First-principles data

optB88-vdW//rev-vdW-DF2 predicts that the Langmuir–Hinshelwood step IrCl3* + B* → IrCl2* + BCl* on the (111) surface of Ir precovered with 21.3 B per nm² (in-plane cell area 1.03 nm²) (remark: the same calculation in rev-vdW-DF2 missed its lab check on clean surfaces' barriers; the surface itself rearranges; it may split as it lands; the saddle has no imaginary mode on a rigid slab; the layer rearranges into a higher form than its reference, and a lower one may exist; the search may have missed a lower arrangement of the layer; the barrier may be too low, as DFT didn't follow the whole path) has an activation barrier from the separately adsorbed reactants of 0.17 eV.

r2SCAN+rVV10//rev-vdW-DF2 predicts that the reaction AlH(CH3)2I* + Cu* → AlH(CH3)I* + Cu(CH3)* on Al/Cu-terminated θ-CuAl2(101) (remark: the same calculation in rev-vdW-DF2 missed its lab check; a bond is so stretched that an adsorbate may be little more than its pieces; the barrier may be far too high, as the path may not begin at the reactant's lowest pose; only an estimate, as no saddle converged; further bonds break past the saddle) has an activation barrier from the separately adsorbed reactants of 1.30 eV.

r2SCAN+rVV10//rev-vdW-DF2 gives the elementary step Al(C2H5)3* + RuCl4* → Al(C2H5)3Cl* + RuCl3* on Al/Ru-terminated RuAl(110) (remark: the same calculation in rev-vdW-DF2 missed its lab check; close to its periodic image, so may depend on the cell's size; the path's real top is probably higher; only an estimate, as no saddle converged; the slab's lower magnetic state isn't used; further bonds break past the saddle) an activation barrier from the separately adsorbed reactants of 1.90 eV.

r2SCAN+rVV10//rev-vdW-DF2 predicts that the reaction MoOCl4* + Al* → MoOCl3* + AlCl* on Mo(321) precovered with 5.4 Al per nm² (1.11 nm² cell) (remark: the same calculation in rev-vdW-DF2 missed its lab check on clean surfaces' barriers; an adsorbed state may be short-lived; it may split as it lands; only an estimate, as no saddle converged) has an activation barrier from the separately adsorbed reactants of 0.43 eV.

RPBE//rev-vdW-DF2 gives the CH2C(O)CHCHCHC* + O* → CH2C(O)CCHCHC* + OH* step on the (111) surface of Pt an activation barrier from the separately adsorbed reactants of 0.87 eV.

r2SCAN+rVV10//rev-vdW-DF2 gives the reaction Co(Me-amd)2* + H* → Co(Me-amd)* + HMe-amd* on Co(0001) (HMe-amd: N,N'-dimethylacetamidine, Me-amd: N,N'-dimethylacetamidinate) (remark: the same calculation in rev-vdW-DF2 missed its lab check; its magnetic state may differ from rev-vdW-DF2's) an activation barrier from the separately adsorbed reactants of 1.79 eV.

optB88-vdW//rev-vdW-DF2 predicts that the reaction Ru(CH2CHCHCH2)(PhEt)* + O* → Ru(PhEt)* + CH2CHCHCH2O* on Ru(10-11) (PhEt: ethylbenzene) (remark: the same calculation in rev-vdW-DF2 missed its lab check; an adsorbate's ring lies on the surface, and has nearly left its metal; the barrier may be far too high, as the path may not begin at the reactant's lowest pose; an earlier saddle may be higher) has an activation barrier from the separately adsorbed reactants of 2.06 eV.

r2SCAN+rVV10//rev-vdW-DF2 gives Al(CH3)3Cl_ads + NiCl_ads → Al(CH3)2Cl_ads + Ni(CH3)Cl_ads over Ni(111) (remark: the same calculation in rev-vdW-DF2 missed its lab check; a bond is so stretched that an adsorbate may be little more than its pieces; the path may rise further; the path may not begin at the reactant's pose; only an estimate, as no saddle converged; the top lies below the separated reactants or products) an activation barrier from the separately adsorbed reactants of -0.01 eV.

RPBE//rev-vdW-DF2 predicts that the reaction Hf(MeCp)N* + H* → HfN* + MeCpH* on Hf/N-terminated HfN(100) (MeCpH: 1-methylcyclopentadiene) (remark: close to its periodic image, so may depend on the cell's size; the path's real top is probably higher; only an estimate, as no saddle converged) has an activation barrier from the separately adsorbed reactants of 2.03 eV.

rev-vdW-DF2 gives the CHCHCH* + O* → CHCHC* + OH* step on the (100) surface of Rh (remark: this method missed its lab check) an activation barrier from the separately adsorbed reactants of 0.80 eV.

RPBE//rev-vdW-DF2 predicts that the reaction Ni(iPr-amd)2* + H* → Ni(iPr-amd)* + HiPr-amd* on Ni/Si-terminated NiSi(010) (axes b < a < c) (HiPr-amd: N,N'-diisopropylacetamidine, iPr-amd: N,N'-diisopropylacetamidinate) (remark: the surface itself rearranges; the barrier may be far too high, as the path may not begin at the reactant's lowest pose; may include a sideways shift of the top layer, which this method favours; only an estimate, as no saddle converged) has an activation barrier from the separately adsorbed reactants of 2.21 eV.

optB88-vdW//rev-vdW-DF2 gives the reaction MoCl4* + Si* → MoCl3* + SiCl* on Si-terminated tetragonal MoSi2(112) precovered with 16.9 Si per nm² (1.24 nm² cell) (remark: the same calculation in rev-vdW-DF2 missed its lab check on clean surfaces' barriers; the surface itself rearranges; the layer rearranges into a lower form than its reference; the layer has a lower arrangement that the search missed) an activation barrier from the separately adsorbed reactants of 0.57 eV.

optB88-vdW//rev-vdW-DF2 predicts that the reaction TaCp2(NH)* + H* → TaCp(NH)* + CpH* on N-terminated ε-TaN(10-11) (remark: the same calculation in rev-vdW-DF2 missed its lab check; the barrier may be far too high, as the path may not begin at the reactant's lowest pose; the path's real top is probably higher; only an estimate, as no saddle converged) has an activation barrier from the separately adsorbed reactants of 2.07 eV.

RPBE//rev-vdW-DF2 gives the reaction Al(CH3CH(CH2)CH3)3Cl* + Ni(tmeda)Cl* → Ni(CH3CH(CH2)CH3)(tmeda)Cl* + Al(CH3CH(CH2)CH3)2Cl* on Al-terminated NiAl(100) (tmeda: tetramethylethylenediamine) (remark: close to its periodic image, so may depend on the cell's size; only an estimate, as no saddle converged) an activation barrier from the separately adsorbed reactants of 3.48 eV.

RPBE//rev-vdW-DF2 predicts that the reaction Co(tmeda)Cl2* + Si* → Co(tmeda)Cl* + SiCl* on Co/Si-terminated CoSi2(110) (tmeda: tetramethylethylenediamine) has an activation barrier from the separately adsorbed reactants of 0.33 eV.

rev-vdW-DF2 predicts that the reaction Ti(CH3)Cl3* + H* → Ti(CH3)Cl2* + HCl* on Si-terminated C49-TiSi2(021) (axes a < c < b) (remark: this method missed its lab check; an adsorbed state has a lower form, perhaps behind a barrier; only an estimate, as no saddle converged) has an activation barrier from the separately adsorbed reactants of 0.90 eV.

RPBE//rev-vdW-DF2 gives the reaction ZrBr4* + AlI3* → AlBrI3* + ZrBr3* on Al-terminated D023-ZrAl3(110) (remark: further bonds break past the saddle) an activation barrier from the separately adsorbed reactants of 1.46 eV.

RPBE//rev-vdW-DF2 predicts that the reaction CuCl* + Al* → AlCl* + Cu* on Al/Cu-terminated η2-CuAl(001) (axes b < c < a) (remark: the saddle is only one stage's, and another may be higher; DFT didn't follow the whole path) has an activation barrier from the separately adsorbed reactants of 0.65 eV.

rev-vdW-DF2 gives MoF6* + SiI3* → MoF5* + SiFI3* on Mo5Si3(110) (Si termination) (remark: this method missed its lab check; the path may rise further; a much lower path may exist; only an estimate, as no saddle converged; further bonds break past the saddle) an activation barrier from the separately adsorbed reactants of 1.16 eV.